Computed values

When Ag1 In1 [No. 51] is calculated with DFT-PBEsol, the density of states within about 0.2 eV of the Fermi level is 0.282 states/eV per atom, the mean Fermi velocity is 8.991 10⁵ m/s, the Drude plasma energy (mean over directions) is 6.761 eV and the resistivity times mean free path, ρλ (mean over directions) is 12.53 10⁻¹⁶ Ω m².

When Ir2 V1 Zn1 [No. 123] (+2% (001) biaxial strain, out-of-plane dimension fixed) is calculated with r²SCAN+rVV10, the density of states within about 0.2 eV of the Fermi level is 0.747 states/eV per atom and the mean Fermi velocity is 4.737 10⁵ m/s.

When Ca3 Mg1 N1 [No. 221] is calculated with SOGGA, the density of states within about 0.2 eV of the Fermi level is 0.711 states/eV per atom, the shear modulus (Hill average) is 30.66 GPa, the Young's modulus (Hill average) is 75.05 GPa, the elastic constant C11 is 81.79 GPa, the elastic constant C12 is 27.08 GPa and the elastic constant C44 is 33.08 GPa.

We ran DFT (r2SCAN) on Ag1 Ba1 Mg1 [No. 187] and found that its density of states within about 0.2 eV of the Fermi level is 0.700 states/eV per atom, its mean Fermi velocity is 5.019 10⁵ m/s, its Drude plasma energy (mean over directions) is 4.171 eV, its Drude plasma energy (in the basal plane) is 4.560 eV, its Drude plasma energy (along c) is 3.257 eV and its resistivity times mean free path, ρλ (mean over directions) is 18.99 10⁻¹⁶ Ω m².

We ran OFR2 on Al2 Cu1 Ti1 [No. 123] and found that its density of states within about 0.2 eV of the Fermi level is 0.458 states/eV per atom and its mean Fermi velocity is 4.653 10⁵ m/s.

We ran DFT-PBEsol on In2 N1 Ni6 [No. 225] and found that its density of states within about 0.2 eV of the Fermi level is 0.661 states/eV per atom, its shear modulus (Hill average) is 58.67 GPa, its Young's modulus (Hill average) is 158.8 GPa, its elastic constant C11 is 232.1 GPa, its elastic constant C12 is 154.5 GPa and its elastic constant C44 is 77.43 GPa.

We ran AM05 on Ni2Si3 [P63/mmc] (on the lattice of Pt2Si3) and found that its density of states within about 0.2 eV of the Fermi level is 0.351 states/eV per atom.

When Al1 Cd4 In1 Si2 Sr2 [No. 5] (at 1.5 GPa) is calculated with DFT (LDA), the density of states within about 0.2 eV of the Fermi level is 0.230 states/eV per atom.

When Co1 Er1 Zn1 [No. 74] is calculated with DFT-PBEsol, the density of states within about 0.2 eV of the Fermi level is 2.683 states/eV per atom, the spin polarisation near the Fermi level is -80.04 % and the largest spin moment on one atom is 2.494 μB.

We ran DFT-PBEsol on Ba1 In2 Sr1 Zn2 [No. 164] and found that its density of states within about 0.2 eV of the Fermi level is 0.486 states/eV per atom, its shear modulus (Hill average) is 23.84 GPa, its Young's modulus (Hill average) is 59.04 GPa, its elastic constant C11 is 88.92 GPa, its elastic constant C12 is 21.37 GPa and its elastic constant C13 is 22.73 GPa.

We ran r²SCAN+rVV10 on ScHfRuCu [F-43m] and found that its density of states within about 0.2 eV of the Fermi level is 0.524 states/eV per atom and its mean Fermi velocity is 4.992 10⁵ m/s.

We ran hybrid DFT (HSE06) on Al6 Nb1 Zr1 [No. 12] and found that its density of states within about 0.2 eV of the Fermi level is 0.232 states/eV per atom.

When ordered Ta1.5Nb0.5C [No. 6] is calculated with DFT (LDA), the density of states within about 0.2 eV of the Fermi level is 0.275 states/eV per atom.

We ran DFT (LDA) on Hf1 P2 Ru2 [No. 139] and found that its density of states within about 0.2 eV of the Fermi level is 0.341 states/eV per atom.

We ran DFT (LDA) on PdAuNiSn2 [P3m1] and found that its density of states within about 0.2 eV of the Fermi level is 0.404 states/eV per atom.

When Pb2GeSn [Pmm2] is calculated with HSEsol, the density of states within about 0.2 eV of the Fermi level is 0.183 states/eV per atom.

When C1 Ga1 Hf2 [No. 194] is calculated with hybrid DFT (HSE06), the density of states within about 0.2 eV of the Fermi level is 0.217 states/eV per atom.

When C1 Ti6 [No. 65] (lattice fixed to that of Ti6O) is calculated with PBEsol+U, the density of states within about 0.2 eV of the Fermi level is 0.785 states/eV per atom.

We ran hybrid DFT (HSE06) on ordered Sn0.9Si0.1 [No. 160] ((0001) biaxial strain, ε = +2%) and found that its density of states within about 0.2 eV of the Fermi level is 0.042 states/eV per atom, its energy relative to the unstrained cell is 8.415 meV/atom and its mean in-plane stress, positive in tension is 1.944 GPa.

When Hf2AlO [P63/mmc] (on the lattice of Ti2AlO) is calculated with HSE12, the density of states within about 0.2 eV of the Fermi level is 0.251 states/eV per atom.

We ran HISS on Ba2 Ca1 Nb1 O6 [No. 12] (-1.5% strain applied along the [100] axis) and found that its density of states within about 0.2 eV of the Fermi level is 0.609 states/eV per atom, its energy relative to the unstrained cell is 0.008 meV/atom and its uniaxial stress, positive in tension is -0.654 GPa.

We ran GFN1-xTB (tight binding) on C3 Ge2 Si3 [No. 156] ([11-20], [1-100] shear strain component = +4.5%) and found that its density of states within about 0.2 eV of the Fermi level is 0.234 states/eV per atom, its energy relative to the unstrained cell is 8.059 meV/atom and its shear stress is 3.933 GPa.

When Z-phase NbCrN is calculated with SOGGA, the density of states within about 0.2 eV of the Fermi level is 0.370 states/eV per atom.

We ran r²SCAN-L on As2 Bi2 Ti1 Zr3 [No. 156] (lattice fixed to that of Zr3TiBi2P2) and found that its density of states within about 0.2 eV of the Fermi level is 0.302 states/eV per atom.

When B2 C2 La1 [No. 140] is calculated with hybrid DFT (HSE06), the density of states within about 0.2 eV of the Fermi level is 0.130 states/eV per atom.

We ran r²SCAN+SOC on α-Sr2VO4 [No. 139] and found that its density of states within about 0.2 eV of the Fermi level is 0.281 states/eV per atom, its largest spin moment on one atom is 0.992 μB and its largest orbital moment on one atom, in size is 0.025 μB.

We ran AM05 on Fe1 O6 Pb2 W1 [No. 225] (lattice fixed to that of Ba2FeWO6) and found that its density of states within about 0.2 eV of the Fermi level is 0.262 states/eV per atom, its spin polarisation near the Fermi level is -100 % and its largest spin moment on one atom is 3.691 μB.

We ran revTPSS on Al2 C1 Y6 [No. 225] (lattice fixed to that of Y6Al2O) (remark: doubtful: the average over energy may be far from the value at the Fermi level itself, and can even change the other way) and found that its density of states within about 0.2 eV of the Fermi level is 0.645 states/eV per atom.

When Ru2Al3 [I4/mmm] (+2% uniaxial strain along [100]) is calculated with DFT (LDA), the density of states within about 0.2 eV of the Fermi level is 0.269 states/eV per atom, the energy relative to the unstrained cell is 4.438 meV/atom and the uniaxial stress, positive in tension is 5.369 GPa.

When As1 Ba1 Pt2 [No. 122] (-1% strain applied along the [110] axis) is calculated with r²SCAN+SOC (remark: doubtful), the density of states within about 0.2 eV of the Fermi level is 0.308 states/eV per atom.

When Mo1 Se2 Ta1 Te2 [No. 156] (+1.6% (0001) biaxial strain, out-of-plane dimension fixed) is calculated with DFT (r2SCAN), the density of states within about 0.2 eV of the Fermi level is 0.481 states/eV per atom.

When Ag1 Au2 Ga1 [No. 139] (lattice fixed to that of Pt2AgGa) is calculated with MS2, the density of states within about 0.2 eV of the Fermi level is 0.299 states/eV per atom.